orthorhombic Si2GeSn (Fmm2, #42), (010) slab, 19.4 Å thick hydrogen-passivated film / r²SCAN / centre-to-centre vertical distance between the film's highest and lowest atoms other than hydrogen: 18.09 Å / minimum interatomic distance excluding H atoms: 2.390 Å